Relaxed structures from a DFT study of Ca on La's site next to interstitial H in LaAlO3 (R-3c)

They can include metastable forms and reference structures, such as a clean host or a free molecule. Learned potentials proposed many of the starting structures, and made any amorphous part.

A periodic cell (Al32CaHLa31O96, charge +1, net moment 1 μB), relaxed in HSE06:
161
Lattice="0 0 -13.0697 0 -12.3752 4.3566 -10.7172 6.1876 4.3566" pbc="T T T"
La -2.656 1.531 -11.976
Al -2.679 -1.546 -10.881
La -2.676 -4.64 -9.802
O -0.137 -4.602 -9.85
O -1.239 -2.142 -9.792
La -5.352 0 -9.802
O -2.829 0.026 -9.832
O -6.57 2.195 -9.765
O -1.235 -7.069 -9.74
O -3.908 -2.437 -9.744
Al -2.681 -7.732 -8.708
Al -5.357 -3.09 -8.709
Al -0.011 -3.093 -8.705
Al -8.026 1.542 -8.705
Al -2.681 1.549 -8.718
O -1.45 -3.767 -7.68
La -2.686 -1.552 -7.652
O -4.134 0.906 -7.676
O -9.496 5.191 -7.679
O -1.443 -8.697 -7.625
O -2.531 -6.226 -7.56
La -0.005 -6.187 -7.618
O -4.122 -4.04 -7.609
O -5.202 -1.574 -7.576
O -6.807 0.586 -7.625
O -1.454 0.6 -7.599
O -7.866 3.046 -7.554
Al -8.021 -4.633 -6.529
Al -2.672 -4.637 -6.526
Al -5.367 0.008 -6.537
Al -8.044 4.638 -6.54
O -3.902 -9.88 -5.467
O -5.493 -7.701 -5.489
La -2.676 -7.728 -5.45
O -0.16 -7.697 -5.492
O -6.593 -5.248 -5.452
O -8.176 -3.072 -5.477
O -2.792 -3.041 -5.493
O -9.274 -0.606 -5.456
O -3.919 -0.562 -5.452
O -5.527 1.59 -5.499
O -1.228 -10.179 -5.397
La -7.992 -7.716 -5.434
O -9.277 -5.555 -5.42
O -3.906 -5.511 -5.382
O -1.223 -5.221 -5.437
La -10.701 -3.067 -5.423
La -5.376 -3.096 -5.45
O -6.593 -0.892 -5.397
La -8.044 1.555 -5.448
O -9.286 3.781 -5.377
O -1.267 -0.799 -5.274
Al -5.354 -6.183 -4.355
Al -2.764 -1.555 -4.405
Al -8.037 -1.544 -4.353
Al -5.363 3.093 -4.356
O -4.155 -2.192 -3.36
La -5.362 -9.278 -3.266
O -4.113 -7.117 -3.264
O -6.804 -6.852 -3.322
O -1.442 -6.835 -3.303
La -8.04 -4.639 -3.263
O -6.81 -2.49 -3.251
O -1.481 -2.493 -3.259
O -9.487 -2.201 -3.314
La -5.389 -0.001 -3.262
O -4.113 2.129 -3.275
O -6.807 2.441 -3.312
La -8.047 4.641 -3.271
O -2.53 -9.306 -3.228
O -10.546 -4.688 -3.212
O -5.216 -4.668 -3.22
La -2.725 -4.691 -3.221
O -2.545 -0.077 -3.17
O -7.897 -0.023 -3.228
O -9.488 2.161 -3.25
O -10.621 4.598 -3.157
H -1.343 -1.853 -2.532
Al -0.001 -12.353 -2.166
Al -2.682 -7.732 -2.178
Al -10.715 -3.095 -2.176
Al -5.34 -3.079 -2.168
Al -8.034 1.549 -2.18
O -8.203 -6.142 -1.168
O -0.293 -1.517 -1.233
La -2.682 -10.782 -1.134
O -0.114 -10.773 -1.15
O -3.925 -8.619 -1.052
O -6.606 -8.314 -1.075
O -1.25 -8.344 -1.089
La -10.716 -6.184 -1.107
La -5.366 -6.179 -1.079
O -2.836 -6.163 -1.125
O -9.274 -3.677 -1.082
O -3.9 -3.691 -1.102
La -8.035 -1.547 -1.092
O -5.518 -1.52 -1.123
O -3.866 0.595 -1.106
O -6.578 0.948 -1.102
La -10.683 3.087 -1.102
O -8.184 3.128 -1.13
O -6.59 -3.982 -1.035
O -1.188 -4.04 -1.046
O -9.265 0.665 -1.04
Ca -2.82 -1.576 -0.798
Al 0.001 -9.276 -0.008
Al -8.041 -4.641 -0.006
Al -2.676 -4.628 -0.006
Al -10.714 0.005 0.004
Al -5.358 -0.022 -0.007
Al -0.039 -0.017 -0.029
Al -8.035 4.639 0.004
O -1.447 -10 1.009
O -9.485 -5.319 1.027
O -4.13 -5.297 1.04
O -6.804 -0.651 1.042
O -9.497 3.979 1.049
O -5.201 -7.77 1.141
La -2.688 -7.726 1.086
O -6.808 -5.599 1.086
O -1.456 -5.59 1.107
La -10.709 -3.096 1.076
O -7.892 -3.132 1.146
La -5.364 -3.107 1.087
O -2.53 -3.125 1.141
La -0.029 -3.108 1.094
O -9.48 -0.953 1.085
O -4.134 -0.947 1.111
O -1.448 -0.649 1.058
O -10.538 1.524 1.137
La -8.011 1.531 1.081
O -5.174 1.519 1.082
O -6.799 3.693 1.094
Al -2.659 -10.796 2.202
Al -5.358 -6.186 2.178
Al -0.005 -6.187 2.181
Al -8.037 -1.54 2.179
Al -10.623 3.018 2.238
O -2.845 -9.238 3.213
O -5.512 -4.606 3.223
O -8.189 0.046 3.212
O -1.21 -11.353 3.275
La -5.364 -9.258 3.261
O -6.594 -7.074 3.316
O -9.283 -6.782 3.277
O -3.915 -6.776 3.269
La -8.023 -4.623 3.255
O -9.273 -2.413 3.322
O -6.595 -2.141 3.268
La -10.711 -0.028 3.278
O -9.234 2.529 3.3
O -4.127 -8.381 5.393
La -5.35 -6.186 5.44
O -6.798 -3.748 5.403
La -8.044 -1.549 5.447
O -9.489 0.879 5.391
O -7.901 -6.213 5.485
La -10.608 -6.119 5.46
O -9.461 -4.014 5.45
O -10.599 -1.589 5.496
Al -5.341 -9.281 6.525

A periodic cell (Al32CaHLa31O96), relaxed in HSE06:
161
Lattice="0 0 -13.0697 0 -12.3752 4.3566 -10.7172 6.1876 4.3566" pbc="T T T"
Al -5.356 3.093 -10.891
La -0.006 -9.273 -9.794
O -1.239 -7.11 -9.782
O -0.174 -4.636 -9.806
O -3.921 -2.479 -9.783
O -1.247 -2.165 -9.811
La -5.357 -0.001 -9.8
O -2.855 -0.003 -9.794
La -0.011 -0.002 -9.823
O -6.588 2.167 -9.778
Al -5.359 -3.091 -8.71
Al -0.003 -3.092 -8.721
Al -8.031 1.547 -8.702
Al -2.683 1.548 -8.716
O -9.499 5.208 -7.679
O -1.445 -8.677 -7.619
O -2.509 -6.194 -7.61
La -0.005 -6.188 -7.623
O -4.117 -4.021 -7.602
O -1.439 -3.712 -7.635
O -5.185 -1.547 -7.622
La -2.681 -1.546 -7.631
O -6.807 0.6 -7.612
O -1.444 0.617 -7.609
O -4.13 0.939 -7.644
O -7.842 3.077 -7.601
La -5.358 3.094 -7.62
Al -0.004 -9.286 -6.538
Al -8.034 -4.639 -6.536
Al -2.675 -4.636 -6.523
Al -5.366 0.004 -6.537
Al -0.003 -0.002 -6.54
Al -8.048 4.631 -6.547
O -3.913 -9.892 -5.464
O -5.523 -7.728 -5.452
La -2.68 -7.735 -5.45
O -0.185 -7.732 -5.45
O -6.607 -5.264 -5.456
O -1.233 -5.249 -5.453
O -9.275 -0.615 -5.462
O -3.922 -0.595 -5.479
O -5.546 1.555 -5.456
O -1.237 -10.215 -5.432
La -8.009 -7.716 -5.445
O -3.919 -5.56 -5.423
O -8.213 -3.101 -5.442
La -5.36 -3.096 -5.438
O -2.828 -3.088 -5.422
O -6.595 -0.938 -5.43
O -1.238 -0.939 -5.43
La -8.04 1.548 -5.449
O -9.287 3.718 -5.441
Al -5.362 -6.188 -4.356
Al -0.001 -6.184 -4.357
Al -8.037 -1.546 -4.354
Al -2.737 -1.507 -4.383
Al -5.362 3.089 -4.356
O -2.506 -9.277 -3.272
La -0.001 -9.286 -3.279
O -4.117 -7.108 -3.257
O -6.807 -6.814 -3.29
O -1.442 -6.795 -3.273
O -10.531 -4.658 -3.26
La -8.046 -4.639 -3.268
O -5.198 -4.649 -3.26
O -9.488 -2.162 -3.284
O -4.158 -2.164 -3.332
O -7.865 -0.001 -3.267
O -2.488 -0.007 -3.281
O -4.116 2.149 -3.266
O -9.48 2.168 -3.255
O -6.8 2.478 -3.276
O -10.547 4.636 -3.266
La -8.041 4.638 -3.275
La -2.724 -4.672 -3.231
O -6.815 -2.484 -3.243
O -1.471 -2.463 -3.246
La -5.348 -0.01 -3.243
H -1.34 -1.853 -2.488
Al -2.683 -7.737 -2.178
Al -5.342 -3.082 -2.174
Al -8.036 1.544 -2.182
Al -2.677 1.513 -2.171
O -0.324 -1.552 -1.189
La -2.676 -10.818 -1.084
O -0.163 -10.825 -1.094
O -3.925 -8.666 -1.082
O -1.248 -8.357 -1.102
O -6.607 -8.334 -1.085
O -8.233 -6.179 -1.125
La -5.364 -6.184 -1.081
O -2.864 -6.191 -1.09
O -1.197 -4.085 -1.092
O -6.596 -4.022 -1.069
O -9.278 -3.698 -1.098
O -3.906 -3.704 -1.114
La -8.035 -1.549 -1.094
O -5.533 -1.543 -1.087
O -9.278 0.615 -1.083
O -3.927 0.63 -1.062
O -6.606 0.932 -1.095
La -10.698 3.094 -1.121
O -8.215 3.095 -1.091
Ca -2.869 -1.513 -0.852
Al -0.002 -9.273 -0.004
Al -8.044 -4.641 -0.007
Al -2.681 -4.625 -0.013
Al -5.359 0.002 0.001
Al -0.05 -0.02 -0.036
Al -8.041 4.64 0.001
O -1.432 -9.907 1.069
O -5.178 -7.743 1.098
La -2.682 -7.74 1.096
O -6.807 -5.586 1.09
O -1.453 -5.572 1.108
O -9.481 -5.263 1.068
O -4.131 -5.257 1.07
O -7.868 -3.103 1.099
La -5.362 -3.098 1.085
O -2.517 -3.099 1.097
La -0.043 -3.097 1.08
O -9.482 -0.935 1.094
O -4.138 -0.928 1.123
O -6.805 -0.623 1.071
O -1.449 -0.612 1.088
La -8.01 1.536 1.076
O -5.204 1.546 1.097
La -2.686 1.537 1.072
O -10.522 1.559 1.082
O -6.805 3.711 1.105
O -9.497 4.027 1.082
Al -5.36 -6.191 2.177
Al -0.003 -6.183 2.177
Al -8.04 -1.545 2.176
Al -2.686 -1.547 2.182
Al -10.628 3.019 2.225
O -2.861 -9.266 3.248
O -1.233 -11.387 3.271
La -5.348 -9.286 3.261
O -6.598 -7.119 3.28
O -9.278 -6.802 3.254
O -3.919 -6.791 3.261
La -8.032 -4.636 3.255
O -5.537 -4.638 3.264
La -2.681 -4.64 3.262
O -9.283 -2.466 3.278
O -6.604 -2.161 3.259
La -10.715 -0.032 3.276
O -8.213 0.012 3.257
O -9.245 2.508 3.285
Al -2.682 -7.735 4.355
O -4.125 -8.353 5.425
O -7.867 -6.183 5.439
La -5.355 -6.185 5.438
La -10.688 -6.116 5.428
O -9.465 -4.007 5.449
O -6.796 -3.712 5.435
La -8.039 -1.551 5.449
O -10.553 -1.544 5.444
O -9.486 0.933 5.428
O -9.297 -5.592 7.608

A periodic cell (Al32CaHLa31O96, charge -2), relaxed in HSE06:
161
Lattice="0 0 -13.0697 0 -12.3752 4.3566 -10.7172 6.1876 4.3566" pbc="T T T"
O -1.169 -0.676 -11.699
Al -0.002 -6.17 -10.894
La 0.001 -9.252 -9.8
La -2.681 -4.636 -9.8
O -0.206 -4.646 -9.789
O -2.885 -0.026 -9.757
O -1.359 -2.24 -9.676
Al -5.359 -3.098 -8.708
Al -0.005 -3.1 -8.705
Al -2.68 1.539 -8.722
Al -8.049 1.55 -8.703
O -1.351 -8.64 -7.708
O -4.049 -4.027 -7.683
O -6.734 0.623 -7.687
O -1.358 0.637 -7.678
O -9.331 5.275 -7.734
O -4.054 -8.363 -7.558
O -2.464 -6.198 -7.616
La 0 -6.194 -7.624
O -6.731 -3.714 -7.552
O -5.137 -1.552 -7.612
La -2.673 -1.552 -7.63
La -8.031 -1.541 -7.623
O -7.81 3.082 -7.602
O -1.345 -3.754 -7.523
O -9.403 0.92 -7.546
O -4.044 0.916 -7.541
Al -0.013 -9.295 -6.541
Al -2.682 -4.65 -6.527
Al -8.036 -4.643 -6.531
Al -5.362 0.001 -6.528
Al -0.001 0 -6.514
O -1.316 -10.198 -5.507
La -2.69 -7.777 -5.473
O -3.993 -5.562 -5.514
O -2.897 -3.089 -5.457
O -6.678 -0.922 -5.521
O -1.327 -0.902 -5.501
O -5.594 1.553 -5.451
O -9.379 3.748 -5.525
La 0 -12.371 -5.415
O -4.021 -9.925 -5.354
O -5.569 -7.739 -5.448
O -0.233 -7.739 -5.446
O -6.66 -5.276 -5.381
O -1.334 -5.273 -5.353
O -8.239 -3.096 -5.434
La -5.365 -3.089 -5.432
La -0.019 -3.092 -5.431
O -9.35 -0.63 -5.377
O -4.001 -0.62 -5.363
La -2.682 1.55 -5.439
La -8.052 1.551 -5.449
Al -5.352 -6.194 -4.359
Al -0.014 -6.191 -4.355
Al -8.031 -1.542 -4.349
Al -2.689 -1.545 -4.345
O -4.026 -7.097 -3.353
O -1.36 -2.478 -3.358
O -9.382 2.19 -3.352
O -4.01 2.207 -3.404
La -5.35 -9.284 -3.271
O -2.463 -9.281 -3.274
La -8.035 -4.653 -3.271
La -2.688 -4.658 -3.276
O -10.47 -4.64 -3.265
O -5.159 -4.649 -3.273
O -6.724 -2.455 -3.326
O -7.82 0.005 -3.272
O -6.69 -6.836 -3.182
O -1.367 -6.812 -3.191
O -9.397 -2.171 -3.187
O -4.062 -2.215 -3.233
La -5.322 0.006 -3.233
O -2.492 -0.004 -3.24
La -0.03 0.007 -3.211
O -6.702 2.457 -3.169
O -10.507 4.634 -3.247
Al -8.033 -7.734 -2.178
Al -2.681 -7.733 -2.186
Al -5.355 -3.092 -2.174
Al -0.008 -3.083 -2.168
Al -8.048 1.543 -2.175
Al -2.682 1.538 -2.178
Ca -2.655 -1.823 -1.282
O -4.016 -8.637 -1.191
O -6.688 -3.992 -1.162
O -1.329 -4.021 -1.174
O -9.395 0.631 -1.181
O -4.186 0.848 -1.224
O -0.206 -10.82 -1.095
O -8.24 -6.18 -1.092
La -5.363 -6.173 -1.085
O -2.894 -6.199 -1.079
La -0.018 -6.176 -1.087
La -8.04 -1.539 -1.083
O -5.556 -1.538 -1.08
O -0.232 -1.538 -1.081
O -8.273 3.096 -1.085
La -5.357 3.069 -1.079
O -6.697 -8.37 -0.991
O -1.311 -8.36 -1.038
O -4.03 -3.787 -1.027
O -9.361 -3.722 -1.003
O -6.759 0.886 -0.987
H -2.591 -0.258 -0.185
Al -5.358 -9.279 -0.003
Al -0.004 -9.28 -0.004
Al -8.031 -4.634 0.005
Al -2.69 -4.632 0.001
Al -5.365 -0.001 0.001
Al -0.01 -0.012 -0.004
Al -8.048 4.647 0.003
O -6.714 -5.559 1.008
O -1.363 -5.533 1.019
O -9.426 -0.93 1.018
La -2.675 1.381 0.978
O -6.73 3.739 1.018
O -1.386 -9.898 1.105
La -8.029 -7.735 1.1
O -5.137 -7.728 1.085
La -2.674 -7.744 1.092
La -10.716 -3.1 1.086
O -7.82 -3.1 1.1
La -5.323 -3.061 1.085
O -2.492 -3.074 1.081
La -0.03 -3.037 1.08
O -6.782 -0.631 1.14
O -10.493 1.547 1.095
La -8.024 1.546 1.092
O -5.205 1.555 1.101
O -9.385 -5.281 1.178
O -4.036 -5.269 1.18
O -4.196 -0.89 1.213
O -9.405 4.018 1.174
Al -5.361 -6.185 2.182
Al -2.679 -1.552 2.172
Al -8.046 -1.548 2.178
Al -5.36 3.086 2.176
O -2.884 -9.247 3.228
O -6.698 -7.093 3.181
O -1.323 -7.077 3.191
O -9.348 -2.464 3.206
O -3.983 -2.501 3.23
O -6.697 2.19 3.205
O -1.157 -11.302 3.254
La -8.05 -4.646 3.275
O -5.592 -4.645 3.276
O -6.671 -2.166 3.342
O -8.271 0.004 3.27
La -5.358 0.002 3.252
La -8.047 4.639 3.269
O -9.366 -6.82 3.352
O -4.008 -6.816 3.35
O -9.371 2.471 3.358
Al -2.679 -7.748 4.355
O -7.812 -6.176 5.434
La -5.351 -6.195 5.445
O -9.411 -4.004 5.389
O -10.509 -1.533 5.437
O -9.307 -5.58 7.559

A periodic cell (Al32CaHLa31O96, charge +1, net moment 1 μB), relaxed in DD-r2SCAN (22.6% exact exchange):
161
Lattice="0 0 -13.0462 0 -12.3347 4.3487 -10.6821 6.1673 4.3487" pbc="T T T"
La -2.653 1.522 -11.959
Al -2.671 -1.542 -10.863
La -2.669 -4.627 -9.783
O -0.102 -4.59 -9.829
O -1.256 -2.169 -9.774
O -2.783 0.025 -9.814
La 0 0.001 -9.799
O -1.252 -7.016 -9.726
O -3.917 -2.398 -9.729
O -6.573 2.22 -9.749
Al -2.671 -7.707 -8.692
Al -5.339 -3.081 -8.692
Al -0.01 -3.084 -8.69
Al -8.002 1.536 -8.689
Al -2.672 1.543 -8.703
O -1.422 -3.785 -7.658
O -4.097 0.867 -7.658
O -9.446 5.205 -7.665
O -1.418 -8.639 -7.614
La -5.329 -6.166 -7.614
O -2.556 -6.205 -7.55
La -0.003 -6.168 -7.605
O -4.087 -3.994 -7.596
O -5.223 -1.57 -7.562
La -2.678 -1.545 -7.639
O -6.764 0.617 -7.612
O -1.428 0.629 -7.587
La -5.345 3.086 -7.611
O -7.878 3.039 -7.544
Al -5.325 -9.252 -6.531
Al -7.993 -4.618 -6.515
Al -2.663 -4.626 -6.514
Al -5.349 0.006 -6.525
Al -8.019 4.622 -6.527
O -3.912 -9.881 -5.45
O -5.445 -7.678 -5.476
O -0.123 -7.674 -5.482
O -8.114 -3.062 -5.466
O -2.749 -3.041 -5.474
O -5.469 1.582 -5.488
O -1.246 -10.113 -5.388
La -7.971 -7.697 -5.424
La -2.667 -7.708 -5.44
O -9.263 -5.504 -5.41
O -3.914 -5.468 -5.38
O -6.589 -5.261 -5.438
O -1.241 -5.241 -5.425
La -10.667 -3.063 -5.412
La -5.361 -3.087 -5.438
O -6.594 -0.856 -5.391
O -9.265 -0.637 -5.442
O -3.926 -0.599 -5.438
La -8.019 1.547 -5.439
O -9.276 3.796 -5.373
O -1.283 -0.769 -5.269
Al -2.748 -1.56 -4.406
Al -5.335 -6.163 -4.347
Al -8.011 -1.541 -4.346
Al -5.345 3.081 -4.348
O -4.081 -7.063 -3.258
O -6.76 -6.855 -3.309
O -1.417 -6.848 -3.294
La -8.014 -4.623 -3.255
O -1.45 -2.458 -3.255
O -6.76 -2.448 -3.251
O -9.432 -2.23 -3.304
O -4.101 -2.195 -3.326
La -5.38 0 -3.251
O -4.078 2.145 -3.27
O -6.763 2.397 -3.304
La -8.017 4.627 -3.266
O -2.56 -9.277 -3.222
O -10.545 -4.674 -3.205
La -2.707 -4.673 -3.217
O -5.222 -4.643 -3.221
O -2.552 -0.08 -3.174
O -7.907 -0.025 -3.221
O -9.436 2.185 -3.246
O -10.619 4.585 -3.158
H -1.331 -1.832 -2.522
Al -0.001 -12.317 -2.161
Al -2.673 -7.707 -2.174
Al -10.681 -3.088 -2.172
Al -5.321 -3.068 -2.161
Al -8.008 1.543 -2.175
O -8.143 -6.127 -1.16
O -0.25 -1.51 -1.227
La -2.679 -10.746 -1.137
O -0.076 -10.743 -1.145
O -1.266 -8.352 -1.084
O -6.603 -8.321 -1.072
La -5.348 -6.161 -1.079
O -2.789 -6.145 -1.121
O -9.264 -3.699 -1.077
O -3.91 -3.713 -1.092
La -8.009 -1.546 -1.086
O -5.472 -1.523 -1.111
O -3.874 0.613 -1.106
O -6.577 0.912 -1.097
La -10.645 3.071 -1.103
O -8.119 3.115 -1.127
O -3.931 -8.561 -1.05
O -1.209 -3.993 -1.049
O -6.591 -3.944 -1.041
O -9.256 0.695 -1.041
Ca -2.82 -1.579 -0.801
Al 0 -9.249 -0.008
Al -8.015 -4.628 -0.006
Al -2.667 -4.615 -0.005
Al -10.679 0.003 0.004
Al -5.333 -0.02 -0.009
Al -0.041 -0.018 -0.028
Al -8.006 4.621 0.003
O -1.425 -10.014 1.009
O -9.431 -5.334 1.032
O -4.094 -5.316 1.043
O -6.762 -0.678 1.047
O -5.22 -7.748 1.139
La -2.678 -7.698 1.085
O -6.763 -5.549 1.082
O -1.429 -5.541 1.102
La -10.673 -3.085 1.077
O -7.9 -3.121 1.14
La -5.345 -3.095 1.086
O -2.558 -3.115 1.137
La -0.03 -3.092 1.091
O -9.429 -0.919 1.082
O -4.101 -0.915 1.11
O -1.427 -0.682 1.055
O -10.544 1.518 1.134
La -7.983 1.525 1.081
O -5.197 1.515 1.086
O -6.756 3.712 1.09
O -9.441 3.932 1.051
Al -2.654 -10.759 2.211
Al -5.339 -6.168 2.175
Al -0.005 -6.169 2.178
Al -8.011 -1.536 2.176
Al -10.594 3.007 2.231
O -2.802 -9.207 3.209
La -7.995 -4.611 3.248
O -5.457 -4.593 3.22
O -8.128 0.042 3.211
O -1.226 -11.345 3.273
La -5.347 -9.234 3.258
O -6.593 -7.021 3.307
O -9.271 -6.797 3.273
O -3.923 -6.786 3.267
O -9.264 -2.376 3.314
O -6.595 -2.169 3.265
La -10.679 -0.028 3.273
La -5.337 -0.001 3.26
O -9.227 2.485 3.295
O -4.091 -8.386 5.39
La -10.559 -6.097 5.446
O -9.411 -3.973 5.44
O -6.754 -3.77 5.398
La -8.015 -1.542 5.437
O -9.437 0.841 5.386
O -7.909 -6.192 5.475
O -10.603 -1.589 5.487

A periodic cell (Al32CaHLa31O96), relaxed in DD-r2SCAN (22.6% exact exchange):
161
Lattice="0 0 -13.0462 0 -12.3347 4.3487 -10.6821 6.1673 4.3487" pbc="T T T"
Al -0.001 -6.162 -10.871
Al -5.338 3.083 -10.87
La -0.005 -9.244 -9.775
O -1.25 -7.057 -9.763
O -0.136 -4.621 -9.786
O -3.922 -2.441 -9.764
O -1.257 -2.187 -9.794
La -5.338 -0.001 -9.781
O -2.809 -0.002 -9.776
La -0.008 -0.002 -9.802
O -6.582 2.189 -9.76
Al -5.339 -3.08 -8.692
Al -0.001 -3.082 -8.704
Al -8.003 1.542 -8.686
Al -2.672 1.543 -8.698
O -9.449 5.223 -7.658
O -1.421 -8.618 -7.603
O -2.535 -6.172 -7.597
La -0.003 -6.168 -7.608
O -4.084 -3.976 -7.585
O -1.416 -3.73 -7.62
La -8.01 -1.544 -7.605
O -5.202 -1.541 -7.607
La -2.67 -1.541 -7.617
O -6.765 0.63 -7.596
O -1.421 0.644 -7.593
O -4.096 0.905 -7.627
O -7.852 3.069 -7.589
La -5.34 3.083 -7.605
Al -0.001 -9.255 -6.524
Al -8.005 -4.623 -6.522
Al -2.665 -4.622 -6.51
Al -5.346 0.004 -6.523
Al -0.001 -0.002 -6.526
Al -8.02 4.617 -6.533
O -3.916 -9.89 -5.451
O -9.26 -0.641 -5.45
O -3.923 -0.625 -5.464
O -1.248 -10.151 -5.42
La -7.985 -7.693 -5.434
O -5.472 -7.703 -5.44
La -2.669 -7.71 -5.438
O -0.145 -7.707 -5.438
O -3.922 -5.513 -5.412
O -6.598 -5.275 -5.446
O -1.246 -5.265 -5.443
O -8.148 -3.089 -5.432
La -5.342 -3.086 -5.426
O -2.778 -3.078 -5.409
O -6.589 -0.904 -5.418
O -1.247 -0.905 -5.413
La -8.012 1.543 -5.437
O -5.49 1.548 -5.443
O -9.271 3.736 -5.428
Al -2.725 -1.504 -4.371
Al -5.343 -6.168 -4.347
Al 0 -6.164 -4.348
Al -8.009 -1.541 -4.345
Al -5.342 3.078 -4.346
O -2.531 -9.247 -3.262
O -6.766 -6.82 -3.282
O -1.419 -6.803 -3.267
O -10.529 -4.642 -3.251
La -8.018 -4.624 -3.261
O -5.212 -4.633 -3.253
O -9.437 -2.185 -3.276
O -4.12 -2.187 -3.318
O -7.873 0 -3.259
O -2.51 -0.015 -3.263
O -4.083 2.169 -3.257
O -6.759 2.44 -3.269
O -10.547 4.621 -3.258
La -8.012 4.624 -3.267
O -4.086 -7.057 -3.249
La -2.711 -4.653 -3.225
O -6.772 -2.446 -3.237
O -1.446 -2.432 -3.236
La -5.327 -0.011 -3.235
O -9.43 2.191 -3.247
H -1.335 -1.828 -2.482
Al -2.673 -7.712 -2.172
Al -5.323 -3.073 -2.168
Al -8.007 1.539 -2.176
Al -2.665 1.507 -2.164
O -0.278 -1.545 -1.179
La -2.667 -10.783 -1.082
O -0.125 -10.788 -1.091
O -3.926 -8.609 -1.077
O -1.257 -8.357 -1.099
O -6.599 -8.339 -1.084
O -8.168 -6.159 -1.118
La -5.345 -6.165 -1.079
O -2.819 -6.172 -1.085
O -6.59 -3.98 -1.066
O -1.21 -4.042 -1.088
O -9.263 -3.716 -1.094
O -3.91 -3.721 -1.108
La -8.008 -1.545 -1.089
O -5.479 -1.538 -1.082
O -9.263 0.644 -1.078
O -3.928 0.654 -1.057
O -6.598 0.899 -1.093
La -10.661 3.082 -1.117
O -8.151 3.085 -1.087
Ca -2.862 -1.508 -0.858
Al 0 -9.242 -0.003
Al -8.016 -4.626 -0.005
Al -2.67 -4.608 -0.011
Al -5.34 0.001 0.003
Al -0.047 -0.019 -0.033
Al -8.013 4.625 0.002
O -1.41 -9.905 1.067
O -5.195 -7.718 1.097
La -2.672 -7.713 1.095
O -6.765 -5.537 1.092
O -1.429 -5.524 1.108
O -9.431 -5.276 1.067
O -4.097 -5.269 1.071
La -10.681 -3.087 1.079
O -7.876 -3.091 1.097
La -5.34 -3.087 1.084
O -2.541 -3.086 1.093
La -0.041 -3.083 1.078
O -9.432 -0.9 1.096
O -4.106 -0.896 1.121
O -6.765 -0.648 1.072
O -1.429 -0.639 1.085
La -7.985 1.531 1.077
O -5.219 1.541 1.096
La -2.673 1.531 1.073
O -10.527 1.554 1.08
O -6.765 3.729 1.105
O -9.448 3.984 1.08
Al -5.34 -6.17 2.175
Al -8.012 -1.54 2.175
Al -2.675 -1.541 2.176
Al -10.597 3.01 2.221
O -2.816 -9.236 3.245
O -9.262 -6.809 3.249
O -1.241 -11.376 3.266
La -5.33 -9.255 3.258
O -6.591 -7.065 3.276
O -3.922 -6.8 3.256
La -8.002 -4.62 3.251
O -5.48 -4.623 3.261
La -2.671 -4.625 3.258
O -9.267 -2.43 3.275
O -6.596 -2.184 3.254
La -10.681 -0.028 3.272
O -8.15 0.011 3.255
O -9.231 2.467 3.276
Al -2.672 -7.71 4.349
O -4.093 -8.355 5.418
O -7.875 -6.163 5.431
La -5.335 -6.165 5.431
La -10.647 -6.092 5.419
O -9.418 -3.966 5.442
O -6.755 -3.73 5.426
O -10.552 -1.539 5.437
O -9.436 0.9 5.419
O -9.277 -5.542 7.6
